Task: estimate the rev-vdW-DF2 result for hexagonal Ge2Sb2Te5 (space group P-3m1).
Answer: volume 30 A^3/atom